DFT results

C$_{24}$H$_{40}$FeN$_2$O$_4$ (space group #2) / r2SCAN+rVV10 shifted to the HSE06 gap / direct optical absorption onset E$_{onset}$ at 1 μm⁻¹: 5.38 eV / calculated E$_{onset}$ − E$_g$: 0.64 eV / direct optical absorption onset E$_{onset}$ at 10 μm⁻¹: 5.43 eV / α at 589 nm (direct transitions only): 0.00 per μm / ideal solar cell efficiency for a 0.5 μm thick absorber with direct absorption only: 0.0 %
H2O (space group C2221) / r2SCAN+rVV10 shifted to the HSE06 gap / direct optical absorption onset E$_{onset}$ at 1 μm⁻¹: 7.69 eV / calculated E$_{onset}$ − E$_g$: 0.79 eV / direct optical absorption onset E$_{onset}$ at 10 μm⁻¹: 8.14 eV / α at 589 nm (direct transitions only): 0.00 per μm / ideal solar cell efficiency for a 0.5 μm thick absorber with direct absorption only: 0.0 %